Na3Ag3CuCl8 [C2/m] | r2SCAN+U | mean Na Bader volume 9.2 Å^3 | mean Ag Bader volume 19.9 Å^3 | mean Cu Bader volume 11.1 Å^3 | mean Cl Bader volume 29.4 Å^3
Y2ScAl3 [P4/mmm] | DFT (r2SCAN) | mean Y Bader volume 17.7 Å^3 | mean Sc Bader volume 12.9 Å^3 | mean Al Bader volume 27.9 Å^3